Computed values

MAX-phase Ta2GaC, point defect W(Ta), 1 of 16 replaced | HSEsol | density of electronic states g(E) within roughly 0.4 eV on either side of the Fermi level: 0.282 states/eV per atom
TlCNS(010) surface (Pbcm), 16.7-Å-thick slab | PET-MAD-S 1.6 (machine-learned potential) | surface formation energy: 0.18 J/m²
titanium tantalum germanide (Ti2Ta3Ge3) (P6_3/mcm), point defect Ti(Ta)^×, cell size N_atoms = 32 | mBEEF (remark: doubtful: the cells may differ in a second way, such as a distortion that only some of them made, so their differences needn't come from the stated change) | density of electronic states g(E) within roughly 0.4 eV on either side of the Fermi level: 0.658 states/eV per atom
Rh2CuAl8 (C2/m), neutral Rh vacancy, 33-atom cell, from the pure elements | PET-OMAD-S (machine-learned potential) | ΔEf: 4.00 eV
yttrium silver selenide (YAgSe2) (P-3m1), (10-10) facet, 13.9-Å-thick slab | r²SCAN+D3(BJ)-ATM | ionization energy: 5.38 eV
L12 PtCu3, point defect Cd(Pt), 1 of 8 replaced | hybrid DFT (HSE06) (remark: doubtful) | density of electronic states g(E) within roughly 0.4 eV on either side of the Fermi level: 0.192 states/eV per atom
Sc4Rh2CoZn intermetallic (R-3m), point defect Ti(Sc) (next to 1 Co, 4 Rh, 6 Sc and 3 Zn), 1 of 16 replaced | MS0 | density of electronic states g(E) within roughly 0.4 eV on either side of the Fermi level: 0.499 states/eV per atom
CrAl7 (Fm-3m), neutral He interstitial, 32-atom cell, Al-rich | MS1 (remark: doubtful: it includes the strain energy of another functional's geometry) | ΔEf: 3.71 eV
GeAsSe (C2/m), sheet, 1L | HISS | calculated minimum direct band gap: 1.840 eV
ZrIn2Ga intermetallic (I4/mmm), (100) facet, 6.1-Å-thick slab | r²SCAN+SOC | calculated bandgap: 0.00 eV
CaCu2Zn2 intermetallic (I4/mmm), (100) facet, 8.2-Å-thick slab | hybrid DFT (HSE06) | calculated bandgap: 0.00 eV
ytterbium zinc arsenide (YbZn2As2) (P-3m1), (11-20) facet, 8.3-Å-thick slab | DFT (r2SCAN) (remark: doubtful) | ionization energy: 3.46 eV
Ti6Ir7Al16 intermetallic (Fm-3m), point defect Ta(Ti), 1 of 6 replaced | DFT (PBEsol) | density of electronic states g(E) within roughly 0.4 eV on either side of the Fermi level: 0.454 states/eV per atom
zirconium niobium vanadium nitride (ZrNb2VN4) (Pmm2), point defect Ti(Nb) (site 1 of 2), 1 of 8 replaced | hybrid DFT (HSE06) (remark: doubtful: it includes the strain energy of another functional's geometry) | substitutional energy: -0.90 eV
RhAuCu14 (Amm2), neutral Cu vacancy (site 7 of 7), 48-atom cell, from the pure elements | SevenNet-0 (machine-learned potential) | ΔEf: 0.93 eV
strontium lead oxide (Sr4PbO5) (I4), point defect V(O)^× (5-fold site), 40-atom supercell, referenced to the pure elements | DFT (LDA) (remark: doubtful: it includes the strain energy of another functional's geometry) | ΔEf: 4.84 eV